{"compound": "SiH4 on the bare CoSi2(111) surface, terminated by a complete Si-Co-Si trilayer", "system": "not dissociated, surface concentration 0.91E14 cm-2", "method": "r²SCAN+rVV10", "remark": "at best metastable, as a reacted form is lower in r2SCAN+rVV10", "shortest nonbonded Si···Co distance between adsorbate Si and surface Co [Å]": 4.15, "largest Δr(Si–H) upon adsorption [Å]": 0.003}